DFT results

crystal	space group	system	theory	remark	ΔE_f [eV]
Mg14ZnAl	Amm2	neutral O interstitial, 32-atom cell, from the pure elements	DFT (PBEsol)	doubtful: it includes the strain energy of another functional's geometry	-4.40
SnSi4	Cm	neutral Si vacancy defect (site 7 of 8), supercell of 30 atoms, under silicon-rich conditions	SCAN	doubtful: it includes the strain energy of another functional's geometry	2.08
WMo3S5Se3	Cm	neutral S vacancy defect (site 2 of 5), 24-atom supercell, elemental reference states	MACE-MPA-0 (machine-learned potential)	doubtful: it includes the strain energy of another functional's geometry	2.43
WVS2Se2	P-6m2	neutral Se vacancy defect, 24-atom supercell, elemental reference states	PET-OMat-S (machine-learned potential)	doubtful: it includes the strain energy of another functional's geometry	2.66
Cr2SeTe	P-3m1	neutral Se antisite on the Te site, 32-atom supercell, elemental reference states	PET-OMat-S (machine-learned potential)	-	-0.48
NaAlSi	Cmme	neutral interstitial Na, biaxially strained by -1% in the (110) plane, supercell of 24 atoms, pure-element chemical potentials	MACE-MPA-0 (machine-learned potential)	doubtful	1.00
Rb2O6IBr	R3m	neutral O interstitial, 30-atom cell, from the pure elements	DFT (PBEsol)	-	1.42
Ti2VCN2	P3m1	neutral Ti vacancy (next to 6 N), 24-atom cell, from the pure elements	PET-OMAD-S (machine-learned potential)	-	3.90
double perovskite cesium silver antimony chloride	Fm-3m	neutral Cs vacancy defect, 30-atom supercell, elemental reference states	DFT (PBE)	-	4.01
gray arsenic	-	neutral single vacancy, 32-atom supercell, elemental reference states	r2SCAN meta-GGA	doubtful: it includes the strain energy of another functional's geometry	1.40
Ga3AlAs2Sb2	R3m	neutral As antisite on the Ga site (next to 3 As and 1 Sb), 32-atom supercell, elemental reference states	DFT (PBE)	-	1.43
Mg3H2Cl4	I4/mmm	neutral Mg vacancy defect (6-fold site), 36-atom supercell, elemental reference states	MACE-MPA-0 (machine-learned potential)	-	3.43
K4BePAs	R3m	neutral P antisite on the Be site, 28-atom supercell, elemental reference states	DFT (PBE)	-	0.38
NaCl-type sodium hydride	-	neutral Li at an interstitial site, supercell of 32 atoms, under hydrogen-rich conditions	r2SCAN meta-GGA	doubtful	2.45
ScInAl2O6	R3	neutral In vacancy defect, 40-atom supercell, elemental reference states	DFT-LDA	doubtful: it includes the strain energy of another functional's geometry	8.73
GaAlN2	Pmc21	neutral N vacancy (site 2 of 2), 32-atom cell, from the pure elements	PW91	doubtful: it includes the strain energy of another functional's geometry	4.49